First-principles data

We ran HISS on a peroxide-type STH defect (q = +2) in a-InGaZnO4 (low density, 5.24 g cm⁻³) (in a few-Å radius around an O site at the VB edge, original nearest neighbors In 2.06 Å, In 2.08 Å, In 2.09 Å) (remark: a learned potential made the glass; not checked against measurements, and a related check on crystals missed; one site in one model; includes a lasting rearrangement of the glass) and found that its transition level ε(2+/0) measured down from the CBM is 2.11 eV and its transition level ε(2+/0) measured from the VBM is 1.10 eV.